Calculated properties

1. orthorhombic CoAlO<sub>3</sub> in Pna2<sub>1</sub>: r²SCAN crystal density 5.38 g/cc, energy relative to competing phases 90 meV/atom, cohesive energy of the solid 5.60 eV per atom